crystal & case & method & remark & valence band maximum below the vacuum level [eV] \\
\hline
Ga$_4$S$_2$SeTe & free-standing 2D crystal & DFT-r2SCAN & doubtful & 5.80 \\
TiPt$_{2}$S$_{2}$Se$_{4}$ & free-standing 2D crystal & DFT-PBE & doubtful & 5.51 \\
BiSbTe$_{3}$ & free-standing 2D crystal & HSE06@PBE & - & 5.27 \\
aluminum oxychloride & free-standing 2D crystal, at the lattice parameters of VOCl & DFT-PBEsol & - & 8.10 \\
WSSe & free-standing 2D crystal & WC & doubtful & 5.04 \\
Ga2TeSe & sheet, +1% biaxial strain in its plane & DFT (LDA) & doubtful & 5.77 \\
HfZrS2Se2 & sheet, +1% biaxial strain in its plane & DFT-PBEsol & - & 5.90 \\
gallium(II) sulfide & free-standing 2D crystal & DFT (LDA) & - & 6.31 \\
InGaSSe & free-standing 2D crystal, uniaxial strain ε$_{xx}$ = +2%, x ∥ shortest lattice vector & DFT-r2SCAN & - & 6.28 \\
SnSSe & free-standing 2D crystal, biaxial in-plane strain ε = -0.8% & DFT-PBEsol & doubtful & 6.21 \\
Bi2S3 & sheet & HSE06@PBE & - & 6.82 \\
HSnPO$_{3}$ & free-standing 2D crystal, uniaxially strained in-plane by +2.25%, normal to a shortest lattice vector & HSE06@PBE & - & 6.89 \\
molybdenum trioxide & free-standing 2D crystal, biaxial in-plane strain ε = +1% & HSE06@PBE & - & 9.66 \\
germanium monoxide & free-standing 2D crystal & MS2 & - & 5.87 \\
Hf4P2Se3OCl2 & sheet & DFT-r2SCAN & doubtful & 5.39 \\
PbSe & sheet, on the lattice of SnSe & DFT-r2SCAN & - & 4.21 \\